DFT results

GaN, vacancy-P pair (V_N–P_N), in the q = +3 charge state by r2SCAN (remark: such values missed their lab check, which had only other elements) → defect-induced change in the 2p binding energy of one gallium atom 1.6 Å from the center of the defect (initial-state model, relative to the perfect crystal) 2.14 eV, defect-induced change in the 2p binding energy of one gallium atom 2.4 Å from the center of the defect (initial-state model, relative to the perfect crystal) 1.34 eV, mean initial-state Ga 2p binding energy shift of 2 atoms at 2.8 Å from the defect centre, relative to the pristine crystal 2.04 eV, mean initial-state Ga 2p binding energy shift of 2 atoms at 3.4 Å from the defect centre, relative to the pristine crystal 1.03 eV, defect-induced change in the 2p binding energy of one gallium atom 3.8 Å from the center of the defect (initial-state model, relative to the perfect crystal) 1.95 eV
InGaZnO4 (space group P2/m), Sn-N pair (Sn_Ga–N_O), Ga/Zn row ordering, q = 0, O site with 2 × Ga at 1.88–2.15 Å and 2 × Zn at 1.97 Å by r2SCAN (remark: such values missed their lab check, which had only other elements) → defect-induced change in the 2p binding energy of one gallium atom 2.4 Å from the center of the defect (initial-state model, relative to the perfect crystal) -0.14 eV, mean initial-state Zn 2p binding energy shift of 2 atoms at 2.4 Å from the defect centre, relative to the pristine crystal -0.02 eV, mean initial-state Zn 2p binding energy shift of 2 atoms at 3.6 Å from the defect centre, relative to the pristine crystal -0.07 eV, defect-induced change in the 3d binding energy of one indium atom 4.6 Å from the center of the defect (initial-state model, relative to the perfect crystal) 0.07 eV
beta-Ga2O3 (space group C2/m), O-H pair (O_i–H_i), net charge +1, at the O lattice position having 3 Ga atoms 1.84 to 1.94 Å away by r2SCAN (remark: such values missed their lab check, which had only other elements) → defect-induced change in the 2p binding energy of one gallium atom 2.3 Å from the center of the defect (initial-state model, relative to the perfect crystal) 0.75 eV, defect-induced change in the 2p binding energy of one gallium atom 2.4 Å from the center of the defect (initial-state model, relative to the perfect crystal) 0.36 eV, defect-induced change in the 2p binding energy of one gallium atom 2.6 Å from the center of the defect (initial-state model, relative to the perfect crystal) 0.63 eV, initial-state Ga 2p BE shift vs. pristine bulk (one atom at 2.9 Å from the defect center, lower-valued of 2 distinct environments there) 0.39 eV, initial-state ΔE_B(Ga 2p) w.r.t. perfect crystal (one atom at r = 2.9 Å from defect center, higher-valued of 2 site types at this r) 0.64 eV, defect-induced change in the 2p binding energy of one gallium atom 3.4 Å from the center of the defect (initial-state model, relative to the perfect crystal) 0.50 eV